DFT results

At the r2SCAN+rVV10 level, Si-doped m-ZrO2 (P21/c), 6.25 cat% Si (epitaxially strained to the (001) plane of the polar phase at +1% biaxial strain, in its own lowest-energy orientation, single Zr30Si2O64 SQS) shows an effective coordination number (ECN) of Si of 4.0, a mean bond length at Si sites of 1.666 Å, an effective coordination number (ECN) of Zr of 6.5, a mean bond length at Zr sites of 2.130 Å, an effective coordination number (ECN) of O of 3.1 and a mean bond length at O sites of 2.074 Å.